Computed values

Calculations on the gas-phase reaction e + AlH2(CF3) → AlH(CF3)⁺ + H + 2e with rearrangement of the fragment ion with ωB97M-V//ωB97X-D3(BJ) (remark: not checked against measurements) yield a thermochemical onset at 0 K of 9.67 eV. Calculations on the S_{O}-O_{i} associate in alpha-quartz SiO2 (charge 0, C1 symmetry, local vibrational mode: the only one, mainly a stretch of Si-O, in a phonon gap) with HSE06 at r2SCAN's lattice (remark: its lab check passed, but had no case like this) yield a harmonic wavenumber of 978 cm^-1. Calculations on Ru(CH3C(CH)C(CH2)CH3)(CO)3(ads) → Ru(CO)3(ads) + CH3C(CH)C(CH2)CH3(ads) on Ru(0001) with harmonic transition-state theory on RPBE//rev-vdW-DF2 yield a lg(k_fwd/s⁻¹) at 200 °C of 13.0, a lg(k_fwd/s⁻¹) at 300 °C of 13.1, a lg(k_fwd/s⁻¹) at 400 °C of 13.1 and a 300 °C reverse rate constant per site at unit coverages, log10(k/s⁻¹) of 9.1. With rev-vdW-DF2//r2SCAN+rVV10, we obtain for the reaction SiCl3* → SiCl2* + Cl* (decomposition of an adsorbed fragment; the group's Cl moves to a surface Ge atom that is two bonds from its site, and its Si atom bonds to a surface Ge atom that is two bonds from its site) at the two atoms of one dimer (Ge-SiCl3 and Ge-Cl) on otherwise clean Si(001)-(2×1) with a Ge top layer (2.36 nm² cell) (remark: not checked against measurements; a state with two lone dangling bonds may have a lower, spin-polarized form) a reaction energy, E(products) − E(reactants) of 0.53 eV.